Computed values

Q: What does PBEsol on r²SCAN+rVV10 geometries give for a free-standing (001) film of 6 cation layers cut from monoclinic (P21/c) ZrO2 (with 2 HF taken up on each face per 27 Å² cell) (remark: not checked against measurements)?
A: The surface energy (mean of both faces, relative to the crystal and free HF at 0 K) is -0.66 J/m2, the energy relative to the bulk monoclinic (P21/c) phase and free HF at 0 K is -183.7 meV per cation and the energy change from the bare film (per HF taken up, negative if favorable) is -1.847 eV.

Task: estimate the ωB97M-V//r²SCAN+rVV10 result for the reaction GaCl3* → Ga vacancy + GaCl3(g) at a top Ga atom (originally bonded to 5 F) on GaF$_{3}$(01$\bar{1}$2) (5-fold-coordinated site) (2.01 nm² cell) (remark: not checked against measurements; a state may be metastable).
Answer: desorption energy of the etch product 2.53 eV

Q: What does CCSD(T)//ωB97X-D3(BJ) give for the gas-phase reaction HCl + cyclo[OSiH2OSiH2OSiH2] → HOSiH2OSiH2OSiH2Cl (second reactant: a molecular model of a siloxane ring of three Si; surface modeled: silica) (remark: not checked against measurements)?
A: The reaction enthalpy at 298 K is -2.3 kJ/mol.

Q: What does HSE06-D3(BJ)//r²SCAN+rVV10 give for the reaction In(CH3)3(g) → In(CH3)2* + CH3* (dissociative adsorption; In(CH3)2 goes to the As atom and CH3 to the Al atom) at two bonded surface atoms (bare Al and bare As) on clean AlAs (110) (1.36 nm² cell) (remark: not checked against measurements)?
A: The reaction energy (from the separated reactants to the product) is -2.32 eV.

Q: What does r²SCAN with semicore states give for an O atom (bonded to 1 In, 1 Ga and 2 Zn at 1.83 to 2.24 Å) in amorphous In-Ga-Zn-O (In:Ga:Zn = 5:1:6) (defect-free, quenched sample 1) (remark: such values missed their lab check; a learned potential made the glass)?
A: The quadrupole coupling C_Q of ¹⁷O is -2.04 MHz.

Q: What does ωB97X-D3(BJ) give for gaseous CoH(CO)2 (name: dicarbonylhydridocobalt)?
A: The zero-point energy is 0.564 eV, the lowest harmonic wavenumber is 67 cm-1 and the highest harmonic wavenumber is 2210 cm-1.

Q: What does optB88-vdW//r²SCAN+rVV10 give for the reaction CHO2* → H* + CO2 at a full inhibitor layer of HCOOH (bound by HCOOH → CHO2* + ½ H2; 7.2 per nm²) on bare Mo(110) (1.54 nm² cell) (remark: r2SCAN+rVV10 missed its lab check on layers' densities and losses; a higher saddle may lie on the way)?
A: The activation barrier is 1.57 eV.

Task: estimate the rev-vdW-DF2 result for N,N'-diisopropylformamidine adsorbed on bare Cu(111) (coverage 0.67 per nm², intact).
Answer: shortest bond from adsorbate N to surface Cu 2.03 Å

Task: estimate the r²SCAN+rVV10 result for ferroelectric t-PbTiO$_{3}$(001) (P4mm) between (001)-oriented palladium plates with no voltage across them (17 cation planes thick, ending in TiO2, fcc Pd strained to fit the film, abrupt single-domain model) (remark: not checked against measurements; carriers spilled into the film in r2SCAN+rVV10, so barriers and fields reflect a pinned band edge, not the interface).
Answer: out-of-plane zero-field polarization of the structure in the film's middle 74.9 μC/cm² and electric displacement field in the film's middle 72.9 μC/cm²

Q: What does r²SCAN + T-matrix and Boltzmann transport give for a tungsten-on-silicon substitution in 4H-SiC (4H polytype, quasi-cubic (k) Si site, neutral, 2 unpaired electrons, averaged over directions) (remark: this method missed its lab check; leaves out scattering by the defect's spin or reorientation)?
A: The threshold defect concentration (lowering the lattice thermal conductivity at 300 K by 10%) is 1e+18 cm⁻³ and the threshold defect concentration (lowering the lattice thermal conductivity at 300 K by 50%) is 3.2e+19 cm⁻³.

Task: estimate the r²SCAN on r²SCAN+rVV10 geometries result for a Ni atom (in C10H10Ni; bonded to 8 C) of reacted NiCp2 (inserted into a surface Si-Si bond) on (2×1)-reconstructed Si(100) surface with each dimer atom capped by one H (coverage 0.85 per nm²) (remark: other products may be lower).
Answer: Bader charge of Ni (ground state) 0.56 e, Bader charge of Ni (with the core hole, counting its charge) 0.63 e and adsorbate's gain of Bader electrons with the core hole (which overstates the charge transfer) 0.29

Task: estimate the RPBE//rev-vdW-DF2 result for the reaction ScI3* + AlI2* → AlI3* + ScI2* on Al/Sc-terminated Al3Sc(111) (remark: this method puts whole depositions too far uphill).
Answer: reaction energy (each species adsorbed separately) 0.68 eV

Task: estimate the rev-vdW-DF2 result for SiCl$_{2}$F* on Si-terminated Mo$_{5}$Si$_{3}$(110).
Answer: shortest bond from adsorbate Si to surface Mo 2.47 Å, shortest bond from adsorbate Cl to surface Mo 2.65 Å, F-Si bond length within the adsorbate 1.62 Å and longest Si-Cl bond length within the adsorbate 2.18 Å

Q: What does ωB97M-V/C-PCM//B3LYP-D4 give for H$_{2}$SO$_{4}$-mediated Si–O bond hydrolysis in Si(OSiH$_{3}$)$_{2}$(OH)–OSiH$_{3}$ (SiO$_{2}$ cluster model) in water (3 further explicit waters, etchant at 1 mol/L, its parts already together, associative path) (remark: this method missed its lab check)?
A: The Gibbs energy of the reactant complex relative to the separated reactants (25 °C) is 33.4 kJ/mol, the Gibbs energy of the first transition state relative to the separated reactants (Si-O forms, 25 °C) is 71.9 kJ/mol, the Gibbs energy of the first intermediate relative to the separated reactants (adduct, 25 °C) is 70.8 kJ/mol, the Gibbs energy of the second intermediate relative to the separated reactants (adduct, 25 °C) is 65.9 kJ/mol, the Gibbs energy of the third transition state relative to the separated reactants (Si-O breaks and H transfer, 25 °C) is 66.3 kJ/mol and the Gibbs energy of the product complex relative to the separated reactants (25 °C) is 46.3 kJ/mol.

Q: What does r²SCAN+rVV10 give for the reaction O-H* + MoO2Br2 → O-MoOBr2(OH)* on a-TiO$_{2}$ with a surface OH coverage of 4.1 per nm² (1.46 nm² cell) (remark: this method missed its lab check on barriers; a higher saddle may lie on the way; an unconfirmed saddle; one patch of a glass that a learned potential made)?
A: The activation barrier (from the adsorbed state) is 1.00 eV and the transition-state energy (relative to the separated reactants) is -0.40 eV.

Q: What does r²SCAN+rVV10//rev-vdW-DF2 give for the CHCHO/Rh(211) adsorption system (remark: the same calculation in rev-vdW-DF2 missed its lab check; the slab's lower magnetic state isn't used)?
A: The formation energy (against CH4(g), H2O(g) and H2(g)) is 2.16 eV.

Q: What does B3LYP-D4/C-PCM with no outer waters give for aqueous [GeCl3(OH)2]⁻ (trigonal bipyramidal, singlet)?
A: The highest harmonic wavenumber is 3742 cm-1.

Q: What does RPBE//rev-vdW-DF2 give for cyclo[C(CH(CH$_{3}$)$_{2}$)CHCC(CH$_{3}$)(O)CHCH]_ad + O_ad → cyclo[C(CH(CH$_{2}$)(CH$_{3}$))CHCC(CH$_{3}$)(O)CHCH]_ad + OH_ad on the (10$\bar{1}$5) surface of Ru?
A: The activation barrier from the separately adsorbed reactants is 1.61 eV.

Task: estimate the DFT (LDA) result for a single GeSe sheet adopting the SnS crystal structure (at +2% biaxial strain, relaxed from a polar start) (remark: not checked against measurements).
Answer: calculated band gap 1.01 eV

Task: estimate the a collision-limit estimate on r²SCAN-D4//PBE0-D3(BJ) result for the gas-phase reaction Pt(triaz)2 → Pt(triaz) + triaz (triaz: 1,3-diisopropyltriazenido) (remark: not checked against measurements).
Answer: log10 of an upper bound on the high-pressure rate constant in s⁻¹ (200 °C) -23.5, log10 of an upper bound on the high-pressure rate constant in s⁻¹ (300 °C) -15.4 and log10 of an upper bound on the high-pressure rate constant in s⁻¹ (400 °C) -9.8

Task: estimate the DFT-r2SCAN result for polar orthorhombic (Pca21) Hf0.5Zr0.5O2 with Te on 3.12% of the cation sites (stress-free, one quasi-random Zr16Hf15TeO64 cell, uniform polarization reversal with the polar and spacer layers swapping roles) (remark: not checked against measurements; another path to the same state is lower).
Answer: switching barrier 68.6 meV per formula unit

Task: estimate the rev-vdW-DF2 result for an ordered monolayer of the thiol C6H6S (R-SH → RS* + H*, R = phenyl, H* on a surface anion) on bare m-HfO$_{2}$($\bar{1}$11) surface (2.29 molecules per nm², 1 per cell) (remark: not checked against measurements).
Answer: reaction energy per molecule (from the uncoated surface and the gas, negative if favourable) -2.01 eV and reaction energy per area (from the uncoated surface and the gas, negative if favourable) -4.6 eV/nm²

Q: What does DFT-r2SCAN give for (111) cleavage through a layer of substitutional Re on Al sites in Al in Fm$\bar{3}$m, #225 (3.63 Re per nm² or 1 per 4 primitive cells of the plane, neutral cell, cut between atomic planes 2.30 Å apart) (remark: not checked against measurements)?
A: The change in the rigid work of separation per Re atom (from the pure crystal's) is 0.89 eV, the peak traction (in rigid separation) is 17.7 GPa and the relative change in the peak traction (from the pure crystal's) is 30.1 %.

Q: What does DFT-HSE06 give for the P21/c monoclinic phase of ZrO$_{2}$ with Cd dopants at 6.25% of cation sites and charge-neutralizing O vacancies at 3.12% of sites (stress-free, one quasi-random Zr30Cd2O62 cell) (remark: not checked against measurements)?
A: The mean optical permittivity is 4.44.